Calculated properties

With r2SCAN+rVV10//rev-vdW-DF2, we obtain for the reaction Mo(NH3)Cl4* → Mo(HCl)(NH2)Cl3* on Mo/N-terminated β-Mo2N(001) (remark: this method puts whole depositions too far uphill; may include the slab's own magnetism) a reaction energy (each species adsorbed separately) of 1.29 eV.
With optB88-vdW on rev-vdW-DF2 geometries, we obtain for an ordered monolayer of the amine C8H19N (R-NH2 → RNH2*, R = octyl) on bare TiN(100) (3.74 molecules per nm², 1 per cell) (remark: not checked against measurements) a reaction energy per molecule (from the uncoated surface and the gas, negative if favourable) of -1.74 eV.
Calculations on the reaction Si-O + NH3 → Si-NH2 + H-O of one molecule with one Si-O bond in Al₂SiO₅ in non-crystalline form (at a representative 1.61 Å Si–O bond, attacked Si coordinated by 4 O, leaving O by 1 Si and 1 Al, Si–O–Al angle 150°) with rev-vdW-DF2 on r2SCAN+rVV10 geometries (remark: barely checked against measurements; a learned potential made the glass; other bonds change too; probably about 0.2 eV too low, to judge by coupled cluster on molecules; the search is unsure in glasses with a metal; the highest of 2 saddles; the attacked bond doesn't fully break; a higher saddle may lie on the way) yield a transition-state energy (relative to the free gas and the empty glass) of 2.53 eV.
With ωB97M-V/SMD//B3LYP-D4, we obtain for the aqueous cleavage of the Si-N bond of Si(OH)3-N(SiH3)2 (a cluster model of silicon nitride) by two HF (3 further explicit waters, etchant at 1 mol/L, its parts already together, associative path) (remark: this method missed its lab check) an electronic energy of the reactant complex relative to the separated reactants of -40.9 kJ/mol, an electronic energy of the first transition state relative to the separated reactants (Si-F forms) of -9.4 kJ/mol, an electronic energy of the first intermediate relative to the separated reactants (adduct) of -38.5 kJ/mol, an electronic energy of the second transition state relative to the separated reactants (H transfer) of -36.4 kJ/mol, an electronic energy of the second intermediate relative to the separated reactants (adduct) of -52.3 kJ/mol and an electronic energy of the third transition state relative to the separated reactants (H transfer) of -15.1 kJ/mol.
Calculations on a substrate-free HfO₂ film with a thickness of 8 cation layers, cut parallel to the (011) plane of the polar Pca21 crystal (polar c axis, F⁻ adsorption on the positive face and H⁺ adsorption on the negative face, 1 of each per 37 Å² surface cell) with HSE06 on r2SCAN+rVV10 geometries (remark: not checked against measurements; sensitive to the arrangement of H; the k-mesh can miss a band edge) yield an electron affinity (from the bulk band edge, polarization's positive face) of 3.40 eV and an electron affinity (from the bulk band edge, polarization's negative face) of 0.66 eV.
Calculations on the reaction Si-N + H2O → Si-OH + H-N of one molecule with one Si-N bond in Si₂N₂O in non-crystalline form (for one representative 1.75 Å Si–N bond, attacked Si coordinated by 4 N, leaving N by 3 Si, at 109° and 121° to the breaking bond) with r2SCAN+rVV10 (remark: a learned potential made the glass; the attacked bond doesn't fully break) yield a zero-point correction to the transition-state energy (relative to the free gas and the empty glass) of 0.00 eV and a zero-point correction to the reaction energy (from the free gas and the empty glass) of 0.15 eV.
Calculations on solid Ga(NMe3)H3 (molecular crystal, space group R3) with r2SCAN+rVV10//rev-vdW-DF2 (remark: the same calculation in rev-vdW-DF2 missed its lab check on differences between like compounds; melting and decomposition are ignored) yield a log10 of the vapor pressure in Pa (-50 °C) of -1.3, a log10 of the vapor pressure in Pa (0 °C) of 1.4, a log10 of the vapor pressure in Pa (25 °C) of 2.5, a log10 of the vapor pressure in Pa (50 °C) of 3.3 and a sublimation temperature at a vapor pressure of 1 Torr of 289 K.
With optB88-vdW//rev-vdW-DF2, we obtain for the reaction Rh(C2H5)F* → Rh(C2H5)* + F* on Al/Rh-terminated RhAl(110) (remark: this method puts whole depositions too far uphill) a reaction energy (each species adsorbed separately) of -0.31 eV.
With rev-vdW-DF2, we obtain for the band of the O-H stretch of OH bonded to Hf (the 2nd highest in wavenumber of 3 such; one mode per cell) at the reacting site before the step Hf-O-H* + SiH3(NiPr2) → Hf-O-SiH3* + HNiPr2 (earlier: HfCl4 binds at O-H and loses Cl as HCl, then H2O replaces the grafted group's Cl with OH, releasing HCl (three times)) on hydroxylated α-cristobalite SiO₂(101) (single silanols, 4.9 OH/nm²) (A_cell = 1.6 nm²) (remark: such values missed their lab check in r2SCAN+rVV10) a harmonic wavenumber of 3728 cm-1.
Calculations on a Ga atom (neighbours O at 1.87, 1.87 and 1.89 Å; H at 1.54 Å; nearest metal In at 3.00 Å; 1.54 Å from the defect) at interstitial H (charge -1; as H on metal; nearest metals Ga at 1.5 Å, In at 2.3 Å, In at 2.9 Å, In at 3.1 Å and In at 3.3 Å) in non-crystalline In–Ga–Zn oxide with [In]:[Ga]:[Zn] = 2:1:1 with LAK on r2SCAN geometries (remark: such values missed their lab check; a learned potential made the glass; usually not the lowest form at this charge; includes a lasting rearrangement of the glass; the sign means little, as η is near 1) yield a quadrupole coupling C_Q of ⁷¹Ga of 29.0 MHz and a field-gradient asymmetry η of 0.97.
With PBE0-D3(BJ)//ωB97X-D3(BJ), we obtain for the CHF₂CHF⁺ + H + 2e⁻ channel in electron ionization of gaseous CH₂FCHF₂ (parent molecule: 1,1,2-trifluoroethane) a thermochemical threshold energy at 0 K of 13.44 eV.
With HSE06 hybrid DFT, we obtain for C at the Ge position in tetragonal GeO₂ (remark: this charge state isn't settled) a distance from the C atom to its nearest neighbour, O (charge 0) of 1.28 Å and a displacement of the C atom from the lattice site (charge 0) of 1.05 Å.
Calculations on SiC (P63mc) (4H polytype, in biaxial tension in (10-10), equal strains in the plane, free along its normal) with r2SCAN meta-GGA yield a mean in-plane true stress (at 0.8% biaxial strain) of 4.49 GPa, a mean in-plane true stress (at 2% biaxial strain) of 10.8 GPa, a mean in-plane true stress (at 4% biaxial strain) of 20.0 GPa, a mean in-plane true stress (at 6% biaxial strain) of 27.6 GPa, a mean in-plane true stress (at 8% biaxial strain) of 33.9 GPa and a mean in-plane true stress (at 10% biaxial strain) of 38.7 GPa.
With r2SCAN+rVV10, we obtain for an O vacancy near the interfaces of HfO₂ over SiO₂ on Si(001) (0.3 Å into the Si from interface 1, the upper (001) face of Si against SiO2, total charge 0, reaction: among the atoms of Si-Si + HCl, a step that breaks Si-Si, Hf-Cl and O-H and forms Si-H, Si-Cl and Si-H) (remark: one path at one site in one model; a more direct path may be much lower; an end point may not be fully relaxed; more than one step, with one saddle converged; the path dips below its end; not checked against measurements) a reverse barrier of 0.76 eV.
With a collision-limit estimate on PBE0-D3(BJ), we obtain for the gas-phase reaction BiMe2Br → BiMe2 + Br (remark: not checked against measurements) a log10 of an upper bound on the high-pressure rate constant in s⁻¹ (200 °C) of -14.8, a log10 of an upper bound on the high-pressure rate constant in s⁻¹ (300 °C) of -9.4 and a log10 of an upper bound on the high-pressure rate constant in s⁻¹ (400 °C) of -5.6.
Calculations on the hydrolysis of the Si-Si bond in SiF₃-Si(SiH₃)₃ (a cluster model of silicon) in aqueous solution (3 additional explicit water molecules, pure water, associative mechanism) with ωB97M-V/SMD//B3LYP-D4 (remark: this method missed its lab check) yield a Gibbs energy of the reactant complex relative to the separated reactants (25 °C) of 19.9 kJ/mol, a Gibbs energy of the first transition state relative to the separated reactants (Si-O forms and H transfer, 25 °C) of 46.8 kJ/mol, a Gibbs energy of the first intermediate relative to the separated reactants (adduct, 25 °C) of 8.4 kJ/mol, a Gibbs energy of the second transition state relative to the separated reactants (Si-Si breaks, 25 °C) of 69.1 kJ/mol, a Gibbs energy of the second intermediate relative to the separated reactants (with the bond broken and a new group on the center, 25 °C) of 52.6 kJ/mol and a Gibbs energy of the third transition state relative to the separated reactants (3 H transfers, 25 °C) of 56.9 kJ/mol.